ZrO2 with the monoclinic P21/c structure and dual cation substitution by Y (3.12%) and Ta (3.12%), stress-free, one quasi-random Zr30YTaO64 cell by PBEsol (remark: not checked against measurements) => energy relative to the polar Pca21 phase -50.0 meV per formula unit